Within PBEsol, monoclinic Pt-Pd-Au compound Pt4Pd5Au3 [Cm, no. 8] (remark: doubtful) is found to have a mixing enthalpy with respect to P-3m1 PtPd2 and P-3m1 PtAu2 of -20.80 meV/atom.